Computed values

## HfTa5Si4 (space group P4/m)
PET-OMat-S (machine-learned potential) results
min. optical phonon freq. at Γ (imag. as negative): 88.20 cm⁻¹

## Pb3Sn2HgS6 (space group C2/m)
r²SCAN results
min. optical phonon freq. at Γ (imag. as negative): -55.65 cm⁻¹

## Zr2IrSi2 (space group Immm)
PET-OMat-S (machine-learned potential) results
min. optical phonon freq. at Γ (imag. as negative): 118.1 cm⁻¹

## Sr2GaP2O8F2 (space group P2_1/c), (001) biaxial strain, ε = -0.75%
PBEsol results
min. optical phonon freq. at Γ (imag. as negative): 58.23 cm⁻¹

## Sr2Ir2Al7Cd (space group P2/m)
PBEsol results
min. optical phonon freq. at Γ (imag. as negative): 60.62 cm⁻¹

## Cu2HgSiSe4 (space group I-42m)
PBEsol results
min. optical phonon freq. at Γ (imag. as negative): 34.38 cm⁻¹

## C8H6O2 (space group P2_1/c)
r2SCAN+D3(BJ) results
min. optical phonon freq. at Γ (imag. as negative): 42.90 cm⁻¹

## Ti4CdAg (space group Pmmn)
r²SCAN results
min. optical phonon freq. at Γ (imag. as negative): 68.59 cm⁻¹

## C4H10Se (space group P2_1), P = 4 GPa
rVV10 results
min. optical phonon freq. at Γ (imag. as negative): 48.35 cm⁻¹

## Ti5WPt4 (space group P4/mmm)
MACE-MPA-0 (machine-learned potential) results
min. optical phonon freq. at Γ (imag. as negative): 45.79 cm⁻¹

## Sc2Ir11AuIn2 (space group I4/mmm)
PET-OMat-S (machine-learned potential) results
min. optical phonon freq. at Γ (imag. as negative): 67.51 cm⁻¹

## Zr5NbSi4 (space group P4/m)
PET-OMAD-S (machine-learned potential) results
min. optical phonon freq. at Γ (imag. as negative): 112.7 cm⁻¹

## AgCu7 (space group P2/m)
PET-OMat-S (machine-learned potential) results
min. optical phonon freq. at Γ (imag. as negative): 57.12 cm⁻¹

## K2ZrTaS6 (space group Fm-3m)
HSE06 results
min. optical phonon freq. at Γ (imag. as negative): -95.02 cm⁻¹

## Cu3TaSe4 (space group I-42m)
PET-OMat-S (machine-learned potential) results
min. optical phonon freq. at Γ (imag. as negative): 51.59 cm⁻¹

## TaCoCu4 (space group F-43m)
PBEsol results
min. optical phonon freq. at Γ (imag. as negative): 80.01 cm⁻¹

## Fe5PdNi6 (space group Immm)
EAM (force field) results
min. optical phonon freq. at Γ (imag. as negative): 89.47 cm⁻¹

## ordered LiVSe1.5S0.5 (space group P3m1)
PBEsol results
min. optical phonon freq. at Γ (imag. as negative): 54.00 cm⁻¹

## Au2Al2C3 (space group R3m)
PET-OMat-S (machine-learned potential) results
min. optical phonon freq. at Γ (imag. as negative): -64.23 cm⁻¹

## BeHgZnCdS4 (space group Cm)
PET-OMAD-S (machine-learned potential) results
min. optical phonon freq. at Γ (imag. as negative): 30.87 cm⁻¹

## Ba2CoNaN (space group P4/mmm)
PBEsol results
min. optical phonon freq. at Γ (imag. as negative): 24.35 cm⁻¹

## ordered Rb0.5Na2.5As (space group P3m1)
MACE-MPA-0 (machine-learned potential) results
min. optical phonon freq. at Γ (imag. as negative): 47.73 cm⁻¹

## In4Al2PSb5 (space group P3m1)
PET-OMAD-S (machine-learned potential) results
min. optical phonon freq. at Γ (imag. as negative): 23.27 cm⁻¹

## beta-UCdO4, +2.4% [001] uniaxial strain
PBEsol results
min. optical phonon freq. at Γ (imag. as negative): 87.37 cm⁻¹
average high-frequency dielectric constant: 5.488
n_∞ (orientational average): 2.343

## NbMo2Pt2Al6 (space group Cm)
PET-OMat-S (machine-learned potential) results
min. optical phonon freq. at Γ (imag. as negative): 61.71 cm⁻¹

## Mo2W5 (space group R-3m)
PBEsol results
min. optical phonon freq. at Γ (imag. as negative): 141.5 cm⁻¹

## SrMnAgP (space group P4/nmm)
PET-OMat-S (machine-learned potential) results
min. optical phonon freq. at Γ (imag. as negative): 31.29 cm⁻¹

## Be4FePb (space group F-43m)
PET-OMat-S (machine-learned potential) results
min. optical phonon freq. at Γ (imag. as negative): 160.3 cm⁻¹

## PbCu2O3 (space group Cmmm)
PBEsol results
min. optical phonon freq. at Γ (imag. as negative): -120.7 cm⁻¹

## Li2CdSTe (space group P3m1)
PET-OMat-S (machine-learned potential) results
min. optical phonon freq. at Γ (imag. as negative): 76.30 cm⁻¹

## Pd7Cu (space group Fmmm)
PET-OMat-S (machine-learned potential) results
min. optical phonon freq. at Γ (imag. as negative): 82.87 cm⁻¹

## CeLi2Zn3 (space group P6/mmm)
MACE-MPA-0 (machine-learned potential) results
min. optical phonon freq. at Γ (imag. as negative): 70.75 cm⁻¹